First-principles data

DFT-LDA gives the (100) surface of InGaAlAs3 (Imm2) (8.2 Å film) an E<sub>vac</sub> − E<sub>VBM</sub> of 5.1 eV.
r²SCAN predicts that the (11-20) surface of GaAlP2 (P3m1) (5.8 Å film) has an E<sub>vac</sub> − E<sub>VBM</sub> of 6.0 eV.
DFT-LDA predicts that a (010) slab of ordered Hg<sub>0.4</sub>Zn<sub>0.6</sub>Se<sub>0.2</sub>Te<sub>0.8</sub> (Imm2) (film thickness 8.7 Å) has an E<sub>vac</sub> − E<sub>VBM</sub> of 5.0 eV.
GGA-PBE gives a (100) slab of lanthanum aluminum oxide (LaAlO<sub>3</sub>) (I4/mcm) (film thickness 5.4 Å) an E<sub>vac</sub> − E<sub>VBM</sub> of 5.6 eV.
GGA-PBE predicts that a (110) slab of Ga<sub>3</sub>P<sub>2</sub>As (Cmc2<sub>1</sub>) (film thickness 3.8 Å) has an E<sub>vac</sub> − E<sub>VBM</sub> of 5.7 eV.
r2SCAN+D3(BJ)-ATM gives a (110) slab of BSbO<sub>4</sub> (I4<sub>1</sub>/amd) (film thickness 4.4 Å) an E<sub>vac</sub> − E<sub>VBM</sub> of 8.4 eV.
rSCAN predicts that the (0001) surface of hexagonal-diamond Ge (P63/mmc) (13.4 Å film, hydrogen-capped) has an E<sub>vac</sub> − E<sub>VBM</sub> of 4.5 eV.
HSE gives the (100) surface of HfSiO4 (P-421m) (6.7 Å film) an E<sub>vac</sub> − E<sub>VBM</sub> of 9.0 eV.
PBE+D3(BJ) predicts that the (010) surface of orthorhombic ZnSiN2 (Pna21) (9.5 Å film) has an E<sub>vac</sub> − E<sub>VBM</sub> of 6.0 eV.
GGA-PBE predicts that a neutral V<sub>S</sub> center (3-fold site) in a sheet of ordered Sb<sub>2</sub>S<sub>1.5</sub>Te<sub>1.5</sub> (20-site supercell) has an E<sub>vac</sub> − E<sub>VBM</sub> of 4.8 eV.
r2SCAN+rVV10 predicts that an isolated sheet of WSeTe (P6<sub>3</sub>mc) (1 layer thick) (remark: doubtful) has an E<sub>vac</sub> − E<sub>VBM</sub> of 4.7 eV.
HSE06@PBE predicts that a neutral Se<sub>Te</sub> center (next to 1 Bi and 2 In) in a sheet of Bi<sub>2</sub>InSbTe<sub>3</sub>Se<sub>3</sub> (20-site supercell) (remark: doubtful) has an E<sub>vac</sub> − E<sub>VBM</sub> of 5.7 eV.